Calculations on a neutral Hf vacancy (8-fold site) in Hf2Te3 (R-3) (30-atom cell) with DFT-r2SCAN yield a D(E) averaged from about 0.4 eV below to about 0.4 eV above E_F of 0.407 states/eV per atom.